C12H19NNiSi (space group No. 2) | r²SCAN+rVV10 | electron effective mass mn* (density of states) 8.6 m0 | conduction band effective density of states Nc at room temperature 6.3e+20 cm⁻³ | energy of the next conduction band above the lowest one 0.21 eV | hole eff. mass 7.8 m0 | valence band DOS mass 6.7 m0 | effective density of states in the valence band at room temperature 4.3e+20 cm⁻³
Cr2MoSi (space group No. 40) | r2SCAN (remark: metallic, and in good metals electrons carry most of the heat) | B/G 1.44 | longitudinal sound velocity 7.22 km/s | transverse wave speed cT 4.33 km/s | average speed of sound 4.79 km/s | Debye temp. 611 K | amorphous limit of the lattice thermal conductivity 1.6 W/m-K
IrPd (space group No. 59) | r2SCAN | Ir 5d orbital occupancy per atom 7.8 | occupied Ir 5d band center relative to the Fermi level -3.63 eV | Pd 4d orbital occupancy per atom 9.2 | occupied Pd 4d band center relative to the Fermi level -3.15 eV
HO5Rb5Si (space group No. 12) | r2SCAN | energy spacing of the two uppermost valence bands 0.00 eV